DFT results

Q: What does DFT-r2SCAN give for the (111) surface of MgCuAs in No. 129?
A: The surface energy per unit area is 0.64 J m⁻².

Q: What does a learned potential, on slabs that it relaxed and DFT didn't give for zinc ferrite in No. 227?
A: The ⟨γ⟩_Wulff (MLIP-relaxed slabs, not DFT-relaxed) is 1.52 J m⁻², the area fraction of the dominant facet family in the Wulff shape (MLIP-relaxed slabs, no DFT relaxation) is 61 %, the equilibrium morphology flatness from MLFF-optimised slabs without DFT re-optimisation is 1, the equilibrium crystal shape (ECS) elongation from MLFF-relaxed slabs without DFT relaxation is 1 and the equilibrium morphology sphericity (slabs optimised by ML potential, not by DFT) is 0.96.

Task: estimate the DFT-HSE06 result for Y<sub>2</sub>FeTiO<sub>6</sub> in No. 14.
Answer: calculated minimum direct band gap 2.60 eV and calculated E<sub>g</sub>^SOC 2.45 eV

Q: What does DFT-r2SCAN give for the (120) surface of ZnBeTe2 in Pmc21?
A: The surface energy per unit area is 0.32 J m⁻².